Calculations on Cmcm LaRh(010) on P-4m2 Si3Ge(112) [diamond structure (110)] with r2SCAN+rVV10 (remark: this method failed a lab check: work of separation) yield a work of separation of 2.03 J/m².
Calculations on the junction between SrHfO3 and BiInO3 (substrate: BiInO3(001)) with a dielectric-dependent hybrid + SOC (remark: this method failed a lab check: barrier for electrons) yield an electron barrier from the first layer into the second of -1.879 eV.
Calculations on cubic ScS(100)/hexagonal MoTe2(0001) with r2SCAN+rVV10 yield a shortest distance across of 3.25 Å and an interface dipole of -1.33 eV.
Calculations on hexagonal MnTe(0001)/tetragonal BaSe3(100) with r2SCAN+rVV10 yield a work of separation of 1.22 J/m², a shortest distance across of 2.61 Å and an interface dipole of 0.83 eV.
Calculations on orthorhombic FeAl6(001)/β-NaN3(11-20) with r2SCAN+rVV10 (remark: this method failed a lab check: work of separation) yield a work of separation of 0.60 J/m².
With r2SCAN meta-GGA, we obtain for a film of RhSn on 4H-SiC(000-1) an interface energy of 1.29 J/m².
With r2SCAN+rVV10, we obtain for I-42d CuAlSe2(110) on F-43m ZnS(110) (remark: this method missed its lab check) a conduction offset (film less substrate) of 0.13 eV.
Calculations on the junction between InAs and InGaAs (In content 81.25%) (substrate: InAs(001)) with HSE06 + SOC yield an electron barrier from the first layer into the second of 0.020 eV, a hole barrier from the first layer into the second of -0.057 eV, a calculated first layer's gap of 0.300 eV and a calculated second layer's gap of 0.262 eV.
With r2SCAN meta-GGA, we obtain for HfSn on SiGe(001) an interface energy of 0.09 J/m².
With r2SCAN with HSE06 band edges, we obtain for a film of Li on β-Ga2O3(010) (remark: this method failed its lab check) an electron barrier of -0.11 eV and a hole barrier of 4.29 eV.
Calculations on the junction between ZnO and MgZnO (Mg content 18.75%) (substrate: ZnO(0001)) with HSE06 + SOC yield an electron barrier from the first layer into the second of 0.244 eV, a calculated first layer's gap of 2.472 eV and a calculated second layer's gap of 2.857 eV.
With r2SCAN+rVV10 with HSE06 band edges, we obtain for the tetragonal Sn(101)/tetragonal InPS4(100) interface (remark: this method failed a lab check: a barrier's change between two metals on one substrate) an electron barrier of 1.73 eV and a hole barrier of 1.73 eV.
Calculations on a film of WSi2 on GaN(000-1) with r2SCAN meta-GGA yield an interface energy of 2.25 J/m².
With r2SCAN meta-GGA, we obtain for Ti4P3 on AlGaN2(0001) an interface energy of 0.29 J/m².
Calculations on Sr(001) on SnO2(100) with r2SCAN+rVV10 with HSE06 band edges yield an electron barrier of -0.84 eV.
Calculations on a film of ErAu2 on β-Ga2O3(100) with r2SCAN with HSE06 band edges (remark: this method failed its lab check; 4f levels left out) yield an electron barrier of 0.09 eV and a hole barrier of 4.10 eV.
Calculations on cubic AlAs(110)/cubic ZnSe(110) with r2SCAN+rVV10 yield a work of separation of 1.53 J/m², a shortest distance across of 2.40 Å and an interface dipole of 0.11 eV.
With r2SCAN+rVV10, we obtain for cubic YP(100)/tetragonal TiAl(110) a work of separation of 2.16 J/m², a shortest distance across of 2.50 Å and a contact potential of -0.13 eV.
Calculations on tetragonal MnGa(110)/hexagonal CdSe(11-20) with r2SCAN+rVV10 yield a shortest distance across of 2.59 Å and an interface dipole of 0.32 eV.
With r2SCAN+rVV10 with HSE06 band edges, we obtain for the cubic FeCo(110)/rhombohedral RbErS2(10-14) interface (remark: this method failed a lab check: a barrier's change between two metals on one substrate; 4f levels left out) an electron barrier of 0.63 eV and a hole barrier of 2.54 eV.
With r2SCAN+rVV10, we obtain for orthorhombic YGe3(010)/orthorhombic LaAsTe(001) (remark: this method failed a lab check: work of separation) a work of separation of 1.45 J/m².
Calculations on the zinc-blende AlSb(110)/cubic InP(110) interface with r2SCAN+rVV10 with dielectric-dependent hybrid r2SCAN band edges yield a valence offset (film less substrate) of 0.75 eV.
Calculations on the hexagonal Zr5Si3(10-10)/cubic NaBr(100) interface with r2SCAN+rVV10 with HSE06 band edges (remark: this method failed a lab check: a barrier's change between two metals on one substrate) yield an electron barrier of 0.07 eV and a hole barrier of 5.27 eV.
Calculations on V(110) on MoO2(010) with r2SCAN+rVV10 (remark: this method failed its lab check) yield a work of separation of 4.56 J/m², a work of adhesion (at most twice the metal's surface energy) of 4.56 J/m² and a contact angle of 56 degrees.
With r2SCAN+rVV10 with HSE06 band edges, we obtain for the β-Mo2N(100)/orthorhombic Au2O3(110) interface (remark: this method failed a lab check: a barrier's change between two metals on one substrate) an electron barrier of 1.32 eV and a hole barrier of 1.18 eV.
Calculations on a film of ScSb on GaSb(110) with r2SCAN meta-GGA yield an interface energy of 0.67 J/m².
With r2SCAN+rVV10 with HSE06 band edges, we obtain for Ag(111) on BaWO4(001) an electron barrier of 2.13 eV.
Calculations on hexagonal NbSi2(0001)/cubic GeTe(111) with r2SCAN+rVV10 yield a shortest distance across of 2.35 Å and an interface dipole of -0.53 eV.
With r2SCAN+rVV10, we obtain for Ni(111) on MgTiO3(10−14) a spacing of 1.50 Å.
Calculations on C2/m Al2O3(100) on P42/mnm IrO2(101) with r2SCAN+rVV10 (remark: this method missed its lab check) yield a static permittivity of the film's bulk crystal along the normal of 8.03 and an electronic permittivity of the film's bulk crystal along the normal of 3.01.
Calculations on a-P0.5Sc0.5O1.71N0.19 in contact with 4H-SiC with r2SCAN with hybrid band edges (remark: a learned potential made the glass) yield a hole barrier of 1.657 eV.
With r2SCAN with HSE06 band edges, we obtain for a Ti3V/a-HfO2 gate stack (remark: a learned potential made the glass; doubtful) a hole barrier of 4.267 eV.